First-principles data

Within r2SCAN+rVV10, the band of the Hf-C stretch of CH3 bonded to Hf (mixed with the torsion of OH bonded to Si; one mode per cell) at the reacting site after the step O-H* + Hf(MeCp)2Me(OMe) → O-Hf(MeCp)2Me* + MeOH on low-cristobalite SiO2(101) (single-silanol coverage: 4.9 nm⁻²) (slab model with a cell area of 1.6 nm²) (remark: such values missed their lab check in r2SCAN+rVV10; the product may have lower forms) is found to have a ν̃_harm of 469 cm^-1. Within rev-vdW-DF2, the band of the bend of CH bonded to two C (mixed with the C-C stretch of CH bonded to two C; the 4th highest in wavenumber of 9 such; one mode per cell) at the reacting site after the step N-H* + SiPh(OMe)3 → N-SiPh(OMe)2* + MeOH on β-Si3N4(0001) with surface densities of 6.0 nm⁻² for NH2 and 6.0 nm⁻² for NH (slab model with a cell area of 1.5 nm²) (remark: such values missed their lab check in r2SCAN+rVV10; the product may have lower forms) is found to have a ν̃_harm of 1068 cm^-1.